Calculated properties

crystal  functional  remark  result
abstraction MoI4(g) + SiCl3(g) → MoI3(g) + SiCl3I(g)  PBE0-D3(BJ)//ωB97X-D3(BJ)  the same calculation in ωB97M-V missed its lab check on transition metals' reaction enthalpies  enthalpy of reaction at 298 K -73.1 kJ mol⁻¹
metathesis reaction TiH2F2 + SiH4 → TiH3F + SiH3F in the gas phase  PBE0-D3(BJ)//ωB97X-D3(BJ)  not checked against measurements  enthalpy of reaction at 298 K 115.4 kJ mol⁻¹
the gas-phase ligand exchange NiCp(NO) + AlH3 → NiH(NO) + AlH2Cp  ωB97M-V//ωB97X-D3(BJ)  not checked against measurements; spin-contaminated  enthalpy of reaction at 298 K 118.0 kJ mol⁻¹; ΔG of reaction at 100 °C and 1 bar 98.1 kJ mol⁻¹; ΔG of reaction at 200 °C and 1 bar 92.5 kJ mol⁻¹; ΔG of reaction at 300 °C and 1 bar 86.8 kJ mol⁻¹; ΔG of reaction at 400 °C and 1 bar 81.0 kJ mol⁻¹
metathesis reaction ZrH3Cl + AlH3 → ZrH4 + AlH2Cl in the gas phase  CCSD(T)//ωB97X-D3(BJ)  not checked against measurements  enthalpy of reaction at 298 K 65.3 kJ mol⁻¹
metathesis reaction Ti(CH3)3Br + Al(CH3)3 → Ti(CH3)4 + Al(CH3)2Br in the gas phase  CCSD(T)//ωB97X-D3(BJ)  not checked against measurements  enthalpy of reaction at 298 K 36.0 kJ mol⁻¹
metathesis reaction SiH2ClCH3 + BH3 → SiH3Cl + BH2CH3 in the gas phase  PBE0-D3(BJ)//ωB97X-D3(BJ)  not checked against measurements  enthalpy of reaction at 298 K -6.1 kJ mol⁻¹
gas-phase abstraction MoCp2Cl2 + SiCl3 → MoCp2Cl + SiCl4  ωB97M-V//ωB97X-D3(BJ)  this method missed its lab check on transition metals' reaction enthalpies  enthalpy of reaction at 298 K -183.3 kJ mol⁻¹; ΔG of reaction at 100 °C and 1 bar -174.8 kJ mol⁻¹; ΔG of reaction at 200 °C and 1 bar -172.5 kJ mol⁻¹; ΔG of reaction at 300 °C and 1 bar -170.2 kJ mol⁻¹; ΔG of reaction at 400 °C and 1 bar -167.8 kJ mol⁻¹
the gas-phase oxidative addition Mo(C6H6)(CO)2 + H2O → MoH(C6H6)(OH)(CO)2  ωB97M-V//ωB97X-D3(BJ)  this method missed its lab check on transition metals' reaction enthalpies; the path may end in a higher isomer of the product  enthalpy of reaction at 298 K -55.8 kJ mol⁻¹; ΔG of reaction at 100 °C and 1 bar -1.9 kJ mol⁻¹; ΔG of reaction at 200 °C and 1 bar 12.6 kJ mol⁻¹; ΔG of reaction at 300 °C and 1 bar 26.8 kJ mol⁻¹; ΔG of reaction at 400 °C and 1 bar 40.9 kJ mol⁻¹
vapour-phase ligand metathesis SiH2I2 + Si(CH3)3(N(CH3)2) → SiHI2N(CH3)2 + SiH(CH3)3  ωB97M-V//ωB97X-D3(BJ)  not checked against measurements  enthalpy of reaction at 298 K -15.6 kJ mol⁻¹; ΔG of reaction at 100 °C and 1 bar -15.1 kJ mol⁻¹; ΔG of reaction at 200 °C and 1 bar -14.7 kJ mol⁻¹; ΔG of reaction at 300 °C and 1 bar -14.3 kJ mol⁻¹; ΔG of reaction at 400 °C and 1 bar -13.8 kJ mol⁻¹
metathesis reaction NiCl2 + SiH2Cl2 → NiHCl + SiHCl3 in the gas phase  PBE0-D3(BJ)//ωB97X-D3(BJ)  not checked against measurements  enthalpy of reaction at 298 K 51.1 kJ mol⁻¹
gas-phase ligand exchange ScCp2Cl + GeH4 → ScHCp2 + GeH3Cl  ωB97M-V//ωB97X-D3(BJ)  not checked against measurements  enthalpy of reaction at 298 K 147.6 kJ mol⁻¹; ΔG of reaction at 100 °C and 1 bar 142.8 kJ mol⁻¹; ΔG of reaction at 200 °C and 1 bar 141.2 kJ mol⁻¹; ΔG of reaction at 300 °C and 1 bar 139.6 kJ mol⁻¹; ΔG of reaction at 400 °C and 1 bar 137.9 kJ mol⁻¹
reaction of SiBrI3 with HI to form SiI4 and HBr in the gas phase  ωB97M-V//ωB97X-D3(BJ)  -  enthalpy of reaction at 298 K 10.8 kJ mol⁻¹; ΔG of reaction at 100 °C and 1 bar 15.9 kJ mol⁻¹; ΔG of reaction at 200 °C and 1 bar 17.5 kJ mol⁻¹; ΔG of reaction at 300 °C and 1 bar 19.1 kJ mol⁻¹; ΔG of reaction at 400 °C and 1 bar 20.7 kJ mol⁻¹
reaction of GeH4 with PH3 to form GeH3PH2 and H2 in the gas phase  CCSD(T)//ωB97X-D3(BJ)  -  enthalpy of reaction at 298 K -6.9 kJ mol⁻¹
reaction of Ga(C2H5)F2 with HF to form GaF3 and C2H6 in the gas phase  CCSD(T)//ωB97X-D3(BJ)  -  enthalpy of reaction at 298 K -56.7 kJ mol⁻¹
reaction of Sn(CH3)4 with PH3 to form Sn(CH3)3(PH2) and CH4 in the gas phase  PBE0-D3(BJ)//ωB97X-D3(BJ)  -  enthalpy of reaction at 298 K -64.2 kJ mol⁻¹
metathesis reaction SiCl2(CH3)2 + Al(CH3)3 → SiCl(CH3)3 + Al(CH3)2Cl in the gas phase  ωB97M-V//ωB97X-D3(BJ)  not checked against measurements  enthalpy of reaction at 298 K -74.0 kJ mol⁻¹; ΔG of reaction at 100 °C and 1 bar -73.9 kJ mol⁻¹; ΔG of reaction at 200 °C and 1 bar -74.1 kJ mol⁻¹; ΔG of reaction at 300 °C and 1 bar -74.4 kJ mol⁻¹; ΔG of reaction at 400 °C and 1 bar -74.7 kJ mol⁻¹